{"formula": "Ga₄ZrSc", "sg": "Imm2", "xc": "r2SCAN+SOC", "remark": "doubtful: it includes the strain energy of another functional's geometry", "formation energy [eV/atom]": -0.64}